r²SCAN run on Ti6BAs2 (space group P-62m) finished: net magnetization = 0.00 Bohr magnetons per atom
r²SCAN run on zinc hexafluorosilicate (space group #148) finished: computed band-gap energy = 6.87 eV